First-principles data

When the (101) surface of CoNi5 in P4/mmm (7.1 Å film) is calculated with HSE, the calculated electronic band gap is 0.0 eV. When the (100) surface of RhPt8Pd2 in C2/m (13.6 Å film) is calculated with DFT-LDA, the calculated electronic band gap is 0.0 eV. We ran HSE on NbMoO4 in I-4m2 and found that its calculated electronic band gap is 0.0 eV. We ran HSE06+D3 on a 2D form of GeGaSbSe in P3m1 (2 layers) and found that its calculated electronic band gap is 1.1 eV.